{"compound": "tetragonal zirconium(IV) oxide", "system": "tungsten dopant on a zirconium site (WZr), at the chemical-potential limit giving the lowest formation energy, Δμ(W) = 0 eV, Δμ(Zr) = -4.86 eV (elemental references)", "method": "r2SCAN with HSE06 band edges", "remark": "not checked against measurements", "formation energy E_f of the defect with charge +2 for a Fermi level at the top of the valence band [eV]": -6.16, "formation energy E_f of the defect with charge +1 for a Fermi level at the top of the valence band [eV]": -2.73, "formation energy E_f of the defect with charge 0 for a Fermi level at the top of the valence band [eV]": 1.08, "formation energy E_f of the defect with charge -1 for a Fermi level at the top of the valence band [eV]": 7.04, "formation energy E_f of the defect with charge -2 for a Fermi level at the top of the valence band [eV]": 11.61, "formation energy E_f of the defect with charge -3 for a Fermi level at the top of the valence band [eV]": 16.69}
{"compound": "Si₂ON₂ (disilicon dinitride oxide)", "space_group": "Cmc2₁, No. 36", "system": "copper dopant on a silicon site (CuSi), at the chemical-potential limit giving the lowest formation energy, Δμ(Cu) = 0 eV, Δμ(Si) = -1.69 eV (elemental references)", "method": "r2SCAN with HSE06 band edges", "remark": "not checked against measurements", "formation energy E_f of the defect with charge +1 for a Fermi level at the top of the valence band [eV]": 6.41, "formation energy E_f of the defect with charge 0 for a Fermi level at the top of the valence band [eV]": 6.90, "formation energy E_f of the defect with charge -1 for a Fermi level at the top of the valence band [eV]": 8.58, "formation energy E_f of the defect with charge -2 for a Fermi level at the top of the valence band [eV]": 11.72, "formation energy with the Fermi level at midgap [eV]": 5.10}
{"compound": "HfO2", "space_group": "Pca21", "system": "Y on Hf's site, in the growth that favours it most, with chemical potentials relative to the elements of -8.42 eV for Y and -9.15 eV for Hf", "method": "r2SCAN with HSE06 band edges", "remark": "not checked against measurements", "formation energy E_f of the defect with charge +1 for a Fermi level at the top of the valence band [eV]": 1.65, "formation energy E_f of the defect with charge -1 for a Fermi level at the top of the valence band [eV]": 2.81, "formation energy with the Fermi level at midgap [eV]": -0.23}
{"compound": "zinc-blende Ge₀.₅Si₀.₅", "space_group": "F4̄3m, No. 216", "system": "arsenic interstitial defect (Asᵢ), under the most favourable growth conditions for the dopant, Δμ_As = -0.24 eV relative to the elemental phase", "method": "r2SCAN with HSE06 band edges", "remark": "a lower state may be missing; not checked against measurements", "formation energy E_f of the defect with charge +1 for a Fermi level at the top of the valence band [eV]": 3.78, "formation energy E_f of the defect with charge 0 for a Fermi level at the top of the valence band [eV]": 4.25, "formation energy E_f of the defect with charge -1 for a Fermi level at the top of the valence band [eV]": 4.98, "formation energy E_f of the defect with charge -2 for a Fermi level at the top of the valence band [eV]": 6.71, "formation energy E_f of the defect with charge -3 for a Fermi level at the top of the valence band [eV]": 7.94, "formation energy with the Fermi level at midgap [eV]": 4.25}
{"compound": "rhombohedral barium metatitanate", "space_group": "R3m, No. 160", "system": "arsenic dopant on a titanium site (AsTi), at the chemical-potential limit giving the lowest formation energy, Δμ(As) = 0 eV, Δμ(Ti) = -5.34 eV (elemental references)", "method": "r2SCAN with HSE06 band edges", "remark": "not checked against measurements", "formation energy E_f of the defect with charge +1 for a Fermi level at the top of the valence band [eV]": -0.92, "formation energy E_f of the defect with charge 0 for a Fermi level at the top of the valence band [eV]": 2.17, "formation energy E_f of the defect with charge -1 for a Fermi level at the top of the valence band [eV]": 4.43, "formation energy with the Fermi level at midgap [eV]": 1.06}
{"compound": "4H-SiC", "space_group": "P63mc", "system": "Pt on C's site, on the 2a site with 4 Si neighbours at a mean 1.89 Å, in the growth that favours it most, with chemical potentials relative to the elements of -0.93 eV for Pt and -0.14 eV for C", "method": "r2SCAN with HSE06 band edges", "remark": "not converged with the cell's size; not checked against measurements", "formation energy E_f of the defect with charge +2 for a Fermi level at the top of the valence band [eV]": 1.52, "formation energy E_f of the defect with charge +1 for a Fermi level at the top of the valence band [eV]": 3.61, "formation energy E_f of the defect with charge 0 for a Fermi level at the top of the valence band [eV]": 5.99, "formation energy E_f of the defect with charge -1 for a Fermi level at the top of the valence band [eV]": 9.20, "formation energy E_f of the defect with charge -2 for a Fermi level at the top of the valence band [eV]": 12.87, "formation energy with the Fermi level at midgap [eV]": 4.66}
{"compound": "ZnInGaO₄ (IGZO)", "space_group": "R3m, No. 160", "system": "sodium dopant on a gallium site (NaGa), at the chemical-potential limit giving the lowest formation energy, Δμ(Na) = -2.34 eV, Δμ(Ga) = -3.76 eV (elemental references)", "method": "r2SCAN with HSE06 band edges", "remark": "not checked against measurements", "formation energy E_f of the defect with charge 0 for a Fermi level at the top of the valence band [eV]": 4.48, "formation energy E_f of the defect with charge -2 for a Fermi level at the top of the valence band [eV]": 6.13}
{"compound": "anatase TiO2", "space_group": "I41/amd", "system": "As on Ti's site, in the growth that favours it most, with chemical potentials relative to the elements of -1.21 eV for As and -7.4 eV for Ti", "method": "r2SCAN with HSE06 band edges", "remark": "not checked against measurements", "formation energy E_f of the defect with charge +1 for a Fermi level at the top of the valence band [eV]": -2.33, "formation energy with the Fermi level at midgap [eV]": -0.51}
{"compound": "GaP (gallium monophosphide)", "system": "vanadium dopant on a gallium site, at the chemical-potential limit giving the lowest formation energy, Δμ(V) = -1.63 eV, Δμ(Ga) = -0.9 eV (elemental references)", "method": "r2SCAN with HSE06 band edges", "remark": "not converged with the cell's size; not checked against measurements", "formation energy E_f of the defect with charge +1 for a Fermi level at the top of the valence band [eV]": 1.37}
{"compound": "beta-moly disilicide", "system": "aluminum interstitial defect (Alᵢ), under the most favourable growth conditions for the dopant, Δμ_Al = -0.06 eV relative to the elemental phase", "method": "r2SCAN with HSE06 band edges", "remark": "an unsure finite-size correction; a lower state may be missing; the guest may have taken a host atom's site; not checked against measurements", "formation energy E_f of the defect with charge +3 for a Fermi level at the top of the valence band [eV]": 5.98, "formation energy E_f of the defect with charge +2 for a Fermi level at the top of the valence band [eV]": 6.18, "formation energy E_f of the defect with charge +1 for a Fermi level at the top of the valence band [eV]": 6.44, "formation energy with the Fermi level at midgap [eV]": 6.71}
{"compound": "inverse spinel dizinc stannate", "space_group": "P4₁22, No. 91", "system": "yttrium dopant on a zinc site (YZn), at the 4c site, 4-fold coordinated by oxygen (mean distance 1.99 Å), yttrium and zinc chemical potentials of 0 and 0 eV with the elements taken as zero", "method": "r2SCAN with HSE06 band edges + a hydrogenic model with r2SCAN's band mass", "remark": "not checked against measurements", "formation energy E_f of the defect with charge 0 for a Fermi level at the top of the valence band [eV]": -3.94}
{"compound": "ZnSe (zinc monoselenide)", "system": "antimony dopant on a selenium site (SbSe), at the chemical-potential limit giving the lowest formation energy, Δμ(Sb) = -0.15 eV, Δμ(Se) = -1.7 eV (elemental references)", "method": "r2SCAN with HSE06 band edges", "remark": "the defect may not keep this charge in a larger cell; not checked against measurements", "formation energy E_f of the defect with charge +2 for a Fermi level at the top of the valence band [eV]": 1.11}
{"compound": "Si₂CN₄ (silicon carbodiimide nitride)", "space_group": "Aea2, No. 41", "system": "antimony dopant on a silicon site (SbSi), μ_Sb − μ_Sb(elemental) = 0 eV, μ_Si − μ_Si(elemental) = -2.98 eV", "method": "r2SCAN with HSE06 band edges + a polaron self-interaction correction", "remark": "the host itself is unstable; the chemical potentials are unsure; not converged with the cell's size; not checked against measurements", "formation energy E_f of the defect with charge 0 for a Fermi level at the top of the valence band [eV]": 2.36}
{"compound": "h-boron nitride", "system": "iron dopant on a boron site (FeB), at the chemical-potential limit giving the lowest formation energy, Δμ(Fe) = 0 eV, Δμ(B) = -1.77 eV (elemental references)", "method": "r2SCAN+rVV10 with HSE06 band edges", "remark": "not converged with the cell's size; not checked against measurements", "formation energy E_f of the defect with charge +1 for a Fermi level at the top of the valence band [eV]": 2.87, "formation energy E_f of the defect with charge 0 for a Fermi level at the top of the valence band [eV]": 4.14, "formation energy E_f of the defect with charge -1 for a Fermi level at the top of the valence band [eV]": 7.94, "formation energy E_f of the defect with charge -2 for a Fermi level at the top of the valence band [eV]": 12.81, "formation energy with the Fermi level at midgap [eV]": 4.14}
{"compound": "AlSb", "space_group": "F-43m", "system": "Cl on Sb's site, in the growth that favours it most, with chemical potentials relative to the elements of -2.47 eV for Cl and -0.48 eV for Sb", "method": "r2SCAN+rVV10 with HSE06 band edges", "remark": "not checked against measurements", "formation energy E_f of the defect with charge +2 for a Fermi level at the top of the valence band [eV]": 1.29, "formation energy E_f of the defect with charge +1 for a Fermi level at the top of the valence band [eV]": 2.18, "formation energy E_f of the defect with charge 0 for a Fermi level at the top of the valence band [eV]": 2.74, "formation energy E_f of the defect with charge -1 for a Fermi level at the top of the valence band [eV]": 4.44, "formation energy E_f of the defect with charge -2 for a Fermi level at the top of the valence band [eV]": 5.85, "formation energy E_f of the defect with charge -3 for a Fermi level at the top of the valence band [eV]": 8.02}
{"compound": "zircon-type hafnium(IV) silicate", "system": "arsenic dopant on an oxygen site (AsO), atoms exchanged with reservoirs of the pure elements", "method": "HSE06", "remark": "an unsure finite-size correction; not checked against measurements", "formation energy E_f of the defect with charge +5 for a Fermi level at the top of the valence band [eV]": -4.42}